Computed values

The Cl–Ga complex (Cl_{O}–Ga_{Zr}) in monoclinic zirconium oxide (charge -1, spin 1/2, on the O site with 3 Zr at a mean 2.09 Å, about C1 symmetry, nucleus: Zr with 7 O at 2.07 to 2.27 Å, 3.18 Å from the atom with the most spin) was studied in r2SCAN on HSE06 geometries (remark: not checked against measurements; this charge is never the stable one), where its e²qQ/h (⁹¹Zr) equals -11.6 MHz.